When the gas-phase dissociation PHBr2⁻ → PHBr⁻ + Br is calculated with ωB97M-V//ωB97X-D3(BJ) (remark: not checked against measurements), the dissociation energy at 0 K is 2.61 eV.
We ran r²SCAN + T-matrix and Boltzmann transport on a H substitutional in cubic diamond (C) (charge +1, H relaxed off the site, no free-carrier scattering, 1e20 defects/cm³) (remark: this method missed its lab check on dopants that give free carriers) and found that its mean rate of pure mass-difference scattering of phonons by defects at 4 THz is 0.034 ns⁻¹, its mean rate of pure mass-difference scattering of phonons by defects at 6 THz is 0.17 ns⁻¹, its mean rate of pure mass-difference scattering of phonons by defects at 8 THz is 0.51 ns⁻¹, its mean rate of pure mass-difference scattering of phonons by defects at 12 THz is 2.4 ns⁻¹, its mean rate of pure mass-difference scattering of phonons by defects at 16 THz is 8.1 ns⁻¹ and its mean rate of pure mass-difference scattering of phonons by defects at 24 THz is 37 ns⁻¹.
When the P21/c monoclinic phase of HfO<sub>2</sub> with Sm dopants at 6.25% of cation sites and charge-neutralizing O vacancies at 1.56% of sites (stress-free, one quasi-random Hf30Sm2O63 cell) is calculated with HSE06 (remark: not checked against measurements), the shortest edge length of the pseudo-cubic unit cell is 5.170 Å, the length of the middle pseudocubic axis is 5.191 Å and the length of the longest pseudocubic cell edge is 5.335 Å.
When adsorbed MoF<sub>5</sub> on Mo(110) with preadsorbed F at 7.1 atoms/nm² (1.12 nm² cell) is calculated with rev-vdW-DF2 (remark: a rough estimate, and no saddle; the path's top lies elsewhere), the energy barrier for the molecule to penetrate the adlayer, relative to the gas phase is 0.14 eV.
When the P21/c monoclinic phase of ZrO<sub>2</sub> with Sr dopants at 6.25% of cation sites and charge-neutralizing O vacancies at 3.12% of sites (clamped to the polar phase's (001) plane at 0% biaxial strain, in its own lowest orientation, one quasi-random Zr30Sr2O62 cell) is calculated with r²SCAN+rVV10, the mean Sr charge state from Bader partitioning, positive for electron loss is 1.59 e, the mean Zr charge state from Bader partitioning, positive for electron loss is 2.67 e and the mean O charge state from Bader partitioning, positive for electron loss is -1.34 e.
When a Mo substitutional on Zr in rhombohedral lead zirconium titanium oxide Pb<sub>2</sub>ZrTiO<sub>6</sub> (R3m, No. 160) is calculated with r²SCAN, the Bader charge of the Mo atom in charge state +2 is 2.84 e, the Bader charge of the Mo atom in charge state +1 is 2.58 e, the Bader charge of the Mo atom in charge state 0 is 2.31 e and the Bader charge of the Mo atom in charge state -1 is 2.01 e.
We ran transition-state theory on ωB97M-V//r²SCAN+rVV10 on the reaction O-[C3H9Si]* + AlEt3 → O-AlEt2* + [C3H9Si]Et (AlEt3 = triethylaluminium) at a full inhibitor layer of (dimethylamino)trimethylsilane (bound by SiMe3(NMe2) + H* → SiC3H9* + C2H7N; 0.7 per nm²) on methylated amorphous SiO2 (a model of SiOCH), with 2.8 Si-CH3 and 1.4 OH per nm² (1.45 nm² cell, gas at 10 Pa) (remark: not checked against measurements; one patch of a glass that a learned potential made; the slab may have a lower form; with estimated vibrations) and found that its log10(r<sub>net</sub> / s⁻¹) per site at 150 °C, competing reactions neglected is -14.0, its log10(r<sub>net</sub> / s⁻¹) per site at 250 °C, competing reactions neglected is -12.2 and its log10(r<sub>net</sub> / s⁻¹) per site at 350 °C, competing reactions neglected is -10.9.
When h-BN-like AlN with 16.7% Lu substitution on the cation sublattice, layers constrained to be planar (clamped to the wurtzite phase's (0001) plane at +2% biaxial strain, one quasi-random Al40Lu8N48 cell) is calculated with HSE06 on r²SCAN+rVV10 geometries (remark: not checked against measurements), the top of the valence band relative to that in the wurtzite film after aligning at the anion sites is 1.26 eV and the E<sub>CBM</sub> − E<sub>CBM</sub>(wurtzite film), aligned at the anions is 0.05 eV.
We ran transition-state theory on HSE06-D3(BJ)//r²SCAN+rVV10 on the etch step (*Si)2(*SiCl)Si• + NF3(g) → (*Si)2(*SiCl)SiF + NF2(g) (the dangling bond taking F from NF3) on Si(100)-2×1 with the dangling bond of every dimer atom saturated by one Cl (1.18 nm² cell) (remark: this method missed its lab check on barriers; semilocal DFT tends to lower or remove radicals' barriers) and found that its log10 of the forward rate per vacant site (s⁻¹) from the gas at a reactant partial pressure of 1 Torr and 25 °C is -0.1, its log10 of the forward rate per vacant site (s⁻¹) from the gas at a reactant partial pressure of 1 Torr and 250 °C is 1.2, its log10 of the forward rate per vacant site (s⁻¹) from the gas at a reactant partial pressure of 1 Torr and 600 °C is 2.1 and its base-10 logarithm of the first-order rate constant in s⁻¹ for reaction of the adsorbed reactant at 25 °C is 8.4.
When an adsorbed Cu monomer on S-modified Rh(111) (¼ ML S) is calculated with RPBE (remark: not checked against measurements; the added element's arrangement is assumed), the ΔE<sub>hop</sub>, easy direction is 0.215 eV.
When an extra Cs atom in hydrogenated amorphous silicon carbonitride (SiCN:H) with 39% H (charge +1, Fermi level at mid-gap, mean over cells' lowest sites) is calculated with r²SCAN+rVV10 on r²SCAN geometries (remark: not checked against measurements; the glass is a bond-switching model; the glass settled further in some cells), the insertion energy relative to bulk Cs is -1.14 eV and the solution energy relative to an isolated Cs atom is -1.91 eV.
When a H substitutional on P in zincblende InP (F-43m, No. 216) is calculated with r²SCAN+rVV10, the Bader charge of the H atom in charge state +2 is -0.44 e and the Bader charge of the H atom in charge state 0 is -0.45 e.
When an O atom (neighbours Zn at 1.89 Å (which has 4 O), Zn at 1.90 Å (4 O), Zn at 1.99 Å (4 O), Zn at 2.10 Å (5 O)) in a-InGaZnO<sub>4</sub> model prepared by cooling at 270 K/ps (defect-free, quenched sample 6) is calculated with HSE06 ΔSCF on r²SCAN geometries (remark: not checked against measurements; a learned potential made the glass), the O 1s core-level binding energy shift relative to the O average in the defect-free film is -0.20 eV.
We ran transition-state theory on ωB97M-V//r²SCAN+rVV10 on the reaction Ru(tmm)(CO)3 → Ru(tmm)(CO)2* + CO (Ru(tmm)(CO)3 = tricarbonyl(trimethylenemethane)ruthenium) at a full inhibitor layer of (dimethylamino)trimethylsilane (bound by SiMe3(NMe2) + H* → SiC3H9* + C2H7N; 2.7 per nm²) on amorphous Al<sub>2</sub>O<sub>3</sub> film surface with an areal OH density of 7.2/nm² (1.11 nm² cell, gas at 10 Pa) (remark: not checked against measurements; a higher saddle may lie on the way; from a constrained structure, not a true saddle; one patch of a glass that a learned potential made; the slab has a lower form; with estimated vibrations) and found that its log10(r<sub>net</sub> / s⁻¹) per site at 150 °C, competing reactions neglected is -26.3, its log10(r<sub>net</sub> / s⁻¹) per site at 250 °C, competing reactions neglected is -21.3 and its log10(r<sub>net</sub> / s⁻¹) per site at 350 °C, competing reactions neglected is -17.9.
When orthorhombic hafnium ruthenium silicide HfRuSi (Ima2, No. 46) (r2SCAN structure, axes c < a < b) is calculated with PBEsol + Boltzmann transport with a constant relaxation time (remark: the same calculation in r2SCAN missed its lab check on Hall coefficients for a constant mean free path; so anisotropic that a polycrystal's value can lie far from the mean), the ordinary R<sub>H</sub> at 295 K (H ∥ a, low-field limit, negative if electron-like) is 7.67 ×10⁻¹⁰ m³/C, the initial slope dρ_H/dB of the ordinary Hall resistivity for B ∥ b at 295 K (negative if electron-like) is 3.10 ×10⁻¹⁰ m³/C, the ordinary part of the weak-field Hall coefficient at 295 K for H//c (R<sub>H</sub> < 0 if electron-like) is -2.95 ×10⁻¹⁰ m³/C and the ordinary Hall coefficient R<sub>0</sub> in the weak-field limit at 295 K, averaged over directions (negative for electron-like carriers) is 2.60 ×10⁻¹⁰ m³/C.
We ran r²SCAN on r²SCAN+rVV10 geometries on intact adsorbed SiH3Cl on bare RuAl (110) substrate (coverage 1.00 per nm²) (remark: at best metastable, as a reacted form is lower) and found that its Φ (with adsorbate) is 4.13 eV.